First-principles data

FeTaAs (100) (space group Pnma), top layer Fe, then As by DFT (r2SCAN) → workfunction 4.21 eV
ZnVO3 (space group P-1) by DFT (r2SCAN) → dNN(V–O) 1.72 Å, dNN(Zn–O) 1.92 Å
GaO (100) (space group P4₁2₁2), top layer GaO, then Ga by DFT (r2SCAN) → surface formation energy 0.97 J m-2
ordered ZnTe₀.₅S₀.₅ (space group Cm), Pm_Zn, crystallographic site 2a located at 0.74, 0, 0.2 by hybrid DFT (HSE06) (remark: 4f levels left out) → E(+/0) - E_VBM 2.08 eV, E_CBM - E(+/0) 0.02 eV